Computed values

- La4NiS3(111) surface (space group P2/c), no spin: r²SCAN surface energy 0.9 J/m²